Calculations on a vacant oxygen site next to hafnium-site lanthanum (VO–LaHf) in monoclinic hafnium oxide (P21/c) (+1 charge state, on the oxygen site with 3 hafnium neighbors between 2.04 and 2.14 Å) with r²SCAN (remark: such values missed their lab check) yield an initial-state O 1s core-level binding energy shift relative to the pristine crystal for an atom 2.3 Å from the defect center of 0.11 eV, an initial-state O 1s ΔBE referenced to the defect-free host (1 atom, distance to defect center 2.5 Å, algebraic minimum over 2 nonequivalent sites at that distance) of -0.18 eV, an O 1s BE shift vs. defect-free bulk in the initial-state approximation (single atom 2.5 Å from the defect centre, higher-valued of 2 environments at this distance) of 0.67 eV, an initial-state O 1s core-level binding-energy shift relative to the perfect crystal, averaged over 2 atoms 2.6 Å from the defect center of 0.00 eV, an O 1s BE shift vs. the defect-free crystal in the initial-state approximation (single atom 3.0 Å from the defect centre, 3rd highest in value of 3 environments at this distance) of 0.31 eV and an O 1s BE(defective) − BE(pristine), initial state only, single atom, 2nd highest value of 3 kinds of site at 3.0 Å from the defect centre of 0.51 eV.